First-principles data

With MACE-MPA-0 (machine-learned potential), we obtain for Sr3TaN3 (Cmcm) a shear modulus (VRH average) of 33.32 GPa, a Young's modulus (Voigt–Reuss–Hill average) of 85.74 GPa, a Poisson's ratio (Hill) of 0.287, a polycrystalline longitudinal sound velocity of 4.374 km s⁻¹, a vt (polycrystal) of 2.392 km s⁻¹ and a Debye temperature (elastic) of 293.6 K.
Calculations on MgLaCuP2 (P3m1) (-2.4% (11-20) biaxial strain) with DFT (r2SCAN) yield a static dielectric constant κ of 19.
Calculations on BaHOCl (P63mc) (on the lattice of BaHOBr) with HSE06+BSE yield a binding energy E_bind of the lowest momentum-direct exciton of 0.982 eV, a photon energy of the first optically allowed exciton resonance of 5.341 eV and a refractive index n at 589 nm with electron-hole interaction of 1.767.
Calculations on KCuO (I4/mmm) with r²SCAN+D3(BJ) yield a theoretical band-gap energy of 1.6 eV.